Simulation summary

[PBE0-D3(BJ)] gas-phase reaction InBr3(NHMe2) → InBr3 + HNMe2: interatomic distance from indium to the nitrogen atom of the leaving ligand in the reactant = 2.281 Å, summed Wiberg-Mayer bond order to the departing ligand = 0.39, k_rel (relaxed force constant) of the bond undergoing dissociation = 105 N/m, total Bader charge of the departing ligand in the reactant complex = 0.16 e, non-ZPE-corrected dissociation energy to fragments in their unrelaxed geometries = 161 kJ mol⁻¹
[PBE0-D3(BJ)] gas-phase reaction In(NiPr2)3 → In(NiPr2)2 + NiPr2: interatomic distance from indium to the nitrogen atom of the leaving ligand in the reactant = 2.063 Å, summed Wiberg-Mayer bond order to the departing ligand = 0.79, k_rel (relaxed force constant) of the bond undergoing dissociation = 221 N/m, total Bader charge of the departing ligand in the reactant complex = -0.55 e, non-ZPE-corrected dissociation energy to fragments in their unrelaxed geometries = 242 kJ mol⁻¹
[PBE0-D3(BJ)] gas-phase reaction InH3(py) → InH3 + pyridine, py: pyridine: interatomic distance from indium to the nitrogen atom of the leaving ligand in the reactant = 2.360 Å, summed Wiberg-Mayer bond order to the departing ligand = 0.37, k_rel (relaxed force constant) of the bond undergoing dissociation = 71 N/m, total Bader charge of the departing ligand in the reactant complex = 0.09 e, non-ZPE-corrected dissociation energy to fragments in their unrelaxed geometries = 97 kJ mol⁻¹
[PBE0-D3(BJ)] the gas-phase reaction InMe(NH2)2 → InMe(NH2) + NH2: interatomic distance from indium to the nitrogen atom of the leaving ligand in the reactant = 2.027 Å, summed Wiberg-Mayer bond order to the departing ligand = 0.92, k_rel (relaxed force constant) of the bond undergoing dissociation = 232 N/m, total Bader charge of the departing ligand in the reactant complex = -0.56 e, non-ZPE-corrected dissociation energy to fragments in their unrelaxed geometries = 317 kJ mol⁻¹